The reaction Si3H8 → SiH(SiH3)2* + H* on a-HfO₂ slab with 6.7 surface OH per nm² (at a gas pressure of 10 Pa, in a 1.19 nm² simulation cell) was studied in transition-state theory on optB88-vdW//r2SCAN+rVV10 (remark: r2SCAN+rVV10 missed its lab check on sticking probabilities; one patch of a glass that a learned potential made; the product can fall back, so it assumes a further step that takes 1 s; with estimated vibrations), where its lg(r_net / s⁻¹) per site, competing pathways excluded, T = 150 °C equals -17.6, its lg(r_net / s⁻¹) per site, competing pathways excluded, T = 250 °C equals -17.1, its lg(r_net / s⁻¹) per site, competing pathways excluded, T = 350 °C equals -16.7 and its lg(r_net / s⁻¹) per site, competing pathways excluded, T = 450 °C equals -16.5.
Within transition-state theory on rev-vdW-DF2//r2SCAN+rVV10, the reaction AlCl3 → AlCl* + Cl* + Cl* at a full inhibitor layer of butanethiol (bound by BuSH → C4H9S* + ½ H2; 5.9 per nm²) on bare Mo(110) (1.54 nm² cell, gas at 10 Pa) (remark: not checked against measurements; from a constrained structure, not a true saddle; the inhibitors move aside, over an unknown barrier; the product can fall back, so it assumes a further step that takes 1 s; the top may be a constrained point on the way into the layer; with estimated vibrations) is found to have a lg(r_net / s⁻¹) per site, competing pathways excluded, T = 150 °C of -23.3, a lg(r_net / s⁻¹) per site, competing pathways excluded, T = 250 °C of -18.7 and a lg(r_net / s⁻¹) per site, competing pathways excluded, T = 350 °C of -16.2.
Within transition-state theory on r2SCAN+rVV10, the reaction [C4H9S]* + ZrCl4 → Cl* + [C4H9S]ZrCl3 at a full inhibitor layer of butanethiol (bound by BuSH → C4H9S* + ½ H2; 5.6 per nm²) on clean TiN(100) (at a gas pressure of 10 Pa, in a 1.78 nm² simulation cell) (remark: not checked against measurements; from a constrained structure, not a true saddle; in the adsorbed product the ligand only bridges to the surface; other bonds change too; the reference layer relaxed to a lower form; the top may be a constrained point on the way into the layer; with estimated vibrations) is found to have a lg(r_net / s⁻¹) per site, competing pathways excluded, T = 150 °C of -29.5, a lg(r_net / s⁻¹) per site, competing pathways excluded, T = 250 °C of -24.1 and a lg(r_net / s⁻¹) per site, competing pathways excluded, T = 350 °C of -20.4.
The reaction Ru(PhEt)(Et-chd) → Ru(PhEt)* + Et-chd (Ru(PhEt)(Et-chd) = (1-ethyl-1,4-cyclohexadiene)(ethylbenzene)ruthenium) at a full inhibitor layer of (dimethylamino)trimethylsilane (bound by SiMe3(NMe2) + H* → SiC3H9* + C2H7N; 0.7 per nm²) on amorphous SiO₂ with a methylated surface, used as a model of SiOCH, having 2.8 Si-CH₃ and 1.4 OH per square nanometer (at a gas pressure of 10 Pa, in a 1.45 nm² simulation cell) was studied in transition-state theory on r2SCAN+rVV10 (remark: not checked against measurements; crowded by its periodic images; no saddle was found; one patch of a glass that a learned potential made; the products lie above the transition state; the slab may have a lower form; with estimated vibrations), where its lg(r_net / s⁻¹) per site, competing pathways excluded, T = 150 °C equals -34.6, its lg(r_net / s⁻¹) per site, competing pathways excluded, T = 250 °C equals -27.1 and its lg(r_net / s⁻¹) per site, competing pathways excluded, T = 350 °C equals -22.1.
The reaction Hf(NMe2)4 → C8H23HfN4* + H* (by C-H scission; Hf(NMe2)4 = tetrakis(dimethylamido)hafnium) at a full inhibitor layer of (dimethylamino)dimethyl(octyl)silane (bound by SiMe2(nOct)(NMe2) → SiC12H28N* + ½ H2; 1.9 per nm²), less one molecule per cell, on clean (0001) facet of Ru (at a gas pressure of 10 Pa, in a 1.57 nm² simulation cell) was studied in transition-state theory on r2SCAN+rVV10 (remark: not checked against measurements; an unconfirmed saddle; assumes that the H is carried off; the inhibitors move aside, over an unknown barrier; the reference layer relaxed to a lower form; with estimated vibrations), where its lg(r_net / s⁻¹) per site, competing pathways excluded, T = 150 °C equals 1.0, its lg(r_net / s⁻¹) per site, competing pathways excluded, T = 250 °C equals -0.4 and its lg(r_net / s⁻¹) per site, competing pathways excluded, T = 350 °C equals -1.4.
The reaction MoO2Br2 → MoO2Br* + Br* at a full inhibitor layer of butanethiol (bound by BuSH → C4H9S* + ½ H2; 6.1 per nm²) on bare W(110) (1.48 nm² cell, gas at 10 Pa) was studied in transition-state theory on rev-vdW-DF2//r2SCAN+rVV10 (remark: not checked against measurements; from a constrained structure, not a true saddle; the adsorbed precursor is ionized, so this holds only at about one per cell; the inhibitors move aside, over an unknown barrier; the top may be a constrained point on the way into the layer; with estimated vibrations), where its lg(r_net / s⁻¹) per site, competing pathways excluded, T = 250 °C equals -25.5, its lg(r_net / s⁻¹) per site, competing pathways excluded, T = 400 °C equals -20.0 and its lg(r_net / s⁻¹) per site, competing pathways excluded, T = 550 °C equals -16.5.
Within transition-state theory on r2SCAN+rVV10, the reaction HfI4 → HfI3* + I* at a full inhibitor layer of butylphosphonic acid (bound by BuPO3H2 → PC4H10O3* + ½ H2; 5.4 per nm²), less one molecule per cell, on clean (111) facet of Cu (at a gas pressure of 10 Pa, in a 1.48 nm² simulation cell) (remark: not checked against measurements; a lower path may exist; from a constrained structure, not a true saddle; the inhibitors move aside, over an unknown barrier; the reference layer relaxed to a lower form; the top may be a constrained point on the way into the layer; with estimated vibrations) is found to have a lg(r_net / s⁻¹) per site, competing pathways excluded, T = 150 °C of -23.7, a lg(r_net / s⁻¹) per site, competing pathways excluded, T = 250 °C of -19.6 and a lg(r_net / s⁻¹) per site, competing pathways excluded, T = 350 °C of -16.7.
Within transition-state theory on r2SCAN+rVV10, the reaction N-H* + MoO2Cl2 → N-MoOCl2(OH)* on Si(100)-(2×1) surface with one NH₂ and one H per dimer and all NH₂ groups aligned on one side of the row (at a gas pressure of 10 Pa, in a 1.18 nm² simulation cell) (remark: this method missed its lab check on sticking probabilities; a spin crossing wasn't calculated; other bonds change too; the product can fall back, so it assumes a further step that takes 1 s; the saddle may be that of another motion) is found to have a lg(r_net / s⁻¹) per site, competing pathways excluded, T = 150 °C of -3.7, a lg(r_net / s⁻¹) per site, competing pathways excluded, T = 250 °C of -3.0, a lg(r_net / s⁻¹) per site, competing pathways excluded, T = 350 °C of -2.4 and a lg(r_net / s⁻¹) per site, competing pathways excluded, T = 450 °C of -2.1.